DFT results

At the DFT (r2SCAN) level, B33 TiNi [Cmcm] shows an elastic shear modulus of 44.8 GPa, a Young's modulus of 123 GPa, a Poisson coefficient of 0.38, a mass density of 6.54 g/cm^3, a modulus of hydrostatic compression of 166 GPa and a universal anisotropy of 9.1. As measured, TiNi (austenite, Pm-3m) has a Young's modulus of 83 GPa (approximate). As measured, TiNi (high-temperature phase, Pm-3m) has a density of 6.45 g/cm³ (Nitinol, near-equiatomic). As measured, TiNi (phase not stated) has a shear modulus of 27 GPa (parent (austenite) phase), a Poisson's ratio of 0.33 and a bulk modulus of 140 GPa.
At the r²SCAN+rVV10 level, Sn5PSe4 [I4/mmm] shows an ε″ (interband, 0.5 eV) of 22, an ε″ (interband, 0.75 eV) of 22, an ε″ (interband, 1 eV) of 16, an ε″ (interband, 1.25 eV) of 19, an ε″ (interband, 1.5 eV) of 25 and an ε″ (interband, 2 eV) of 42.
At the DFT (r2SCAN) level, Au8Ga [Immm] shows an electron occupation of the 5d subshell per gold atom of 9.7, a centre of gravity of the occupied Au 5d states with respect to the Fermi energy of -4.52 eV, an electron occupation of the 4s subshell per gallium atom of 1.5, a centre of gravity of the occupied Ga 4s states with respect to the Fermi energy of -6.55 eV, an electron occupation of the 4p subshell per gallium atom of 2.4 and a centre of gravity of the occupied Ga 4p states with respect to the Fermi energy of -4.48 eV.
According to DFT (r2SCAN), MoSi2-type Zr2Pd [I4/mmm] has a mean Zr Bader volume of 17.6 Å3 and a mean Pd Bader volume of 23.5 Å3.
At the DFT (r2SCAN) level, Ca2NiIr3Si4 [P-4m2] shows a Ca 3d projected DOS at the Fermi level (states/eV per Ca atom) of 0.45, a Ni 3d projected DOS at the Fermi level (states/eV per Ni atom) of 0.74, an Ir 5d projected DOS at the Fermi level (states/eV per Ir atom) of 0.58 and a Si 3p projected DOS at the Fermi level (states/eV per Si atom) of 0.46.
At the r²SCAN+rVV10 level, C32H28Cl2CuN4 [P-1] shows a mean N Bader volume of 11.4 Å3, a mean H Bader volume of 6.3 Å3, a mean Cu Bader volume of 11.9 Å3, a mean C Bader volume of 10.6 Å3 and a mean Cl Bader volume of 33.4 Å3.
According to DFT (r2SCAN), Mg3Ag4In2Ga2 [P-3m1] has a magnitude of e²qQ/h at the Ga site of 15.2 MHz and a highest nuclear quadrupole resonance frequency of gallium of 7.59 MHz.
According to DFT (r2SCAN), Y3ScO6 [Ia-3] has an elastic shear modulus of 69.3 GPa, a Young's modulus of 181 GPa, a Poisson coefficient of 0.30, a mass density of 4.79 g/cm^3, a modulus of hydrostatic compression of 153 GPa and a universal anisotropy of 0.07.
According to r²SCAN+rVV10, AgInPoSe [I212121] has a ΔHf of -0.30 eV per atom.
At the DFT (r2SCAN) level, MgMn2Se3 [Immm] shows a first-order pressure coefficient of the electronic gap of -42.4 meV/GPa, a calculated V(dE_g/dV) of 2.99 eV, a calculated dE_g^dir/d ln V of 3.47 eV, a volume dependence of the magnetic moment, ∂ln m/∂ln V of 0.16 and a modulus of hydrostatic compression of 70.4 GPa.
At the DFT (r2SCAN) level, BaIr2GaP [I4mm] shows a DOS at the Fermi level of 0.20 per eV per atom.
According to DFT (r2SCAN), Y3Cu2Ga4 [C2/m] has a ΔHf of -0.64 eV per atom.